Computed values

## CoGe2NiSi4 [Pm]
PBE results
mean bond length between the Ge site and its 10 nearest neighbours: 2.890 Å